Formula & Functional & Remark & 0 K thermochemical threshold energy [eV] \\
\hline
gas-phase dissociative ionization e⁻ + GaMe3(OMe2) → GaMe3⁺ + Me2O + 2 e⁻ & ωB97M-V//ωB97X-D3(BJ) & not checked against measurements & 9.11 \\
gas-phase DEA reaction GaH$_{2}$(NH$_{2}$) + e⁻ → GaH(NH$_{2}$) + H⁻ & B2GP-PLYP-D3(BJ)//ωB97X-D3(BJ) & not checked against measurements & 2.90 \\
the gas-phase dissociative electron attachment e⁻ + Si(CH2SiMe3)(OMe)3 → Si(CH2SiMe3)(OMe)2 + OCH3⁻ & r2SCAN-D4//ωB97X-D3(BJ) & not checked against measurements & 3.48 \\
gas-phase ion-pair dissociation e⁻ + GaHI$_{2}$ → GaI$_{2}$⁺ + H⁻ + e⁻ & PBE0-D3(BJ)//ωB97X-D3(BJ) & not checked against measurements & 9.74 \\
gas-phase ion-pair dissociation e⁻ + HfClBr$_{2}$ → HfClBr⁺ + Br⁻ + e⁻ & ωB97M-V//ωB97X-D3(BJ) & not checked against measurements & 8.66 \\
gas-phase ion-pair dissociation e⁻ + GaBr$_{3}$(CO) → GaBr$_{2}$(CO)⁺ + Br⁻ + e⁻ & ωB97M-V//ωB97X-D3(BJ) & not checked against measurements & 7.60 \\
the gas-phase dissociative ionization e⁻ + MoCl3Br2 → MoCl3Br⁺ + Br + 2 e⁻ & PBE0-D3(BJ)//ωB97X-D3(BJ) & not checked against measurements & 9.96 \\
process e⁻ + W(CO)$_{4}$(PF$_{3}$) → W(CO)$_{3}$(PF$_{3}$)⁻ + CO (DEA, gas phase) & r2SCAN-D4//ωB97X-D3(BJ) & not checked against measurements & -0.14 \\